DFT results

compound	symmetry	method	remark	highest phonon wavenumber at q = 0 (without LO–TO splitting) [cm⁻¹]
Pb₇S₄Se₃	R3̄m, No. 166	PET-OMat-S (machine-learned potential)	without LO-TO splitting	215